Computed values

Formula & System & Method & Shortest nonbonded distance from adsorbate B to surface S [Å] & Largest change in B-Cl bond length on adsorption [Å] \\
\hline
BCl3 adsorbed on monolayer MoS2 (freestanding) & molecular adsorbate, areal density 0.72 nm⁻² & r2SCAN+rVV10 & 3.30 & 0.002 \\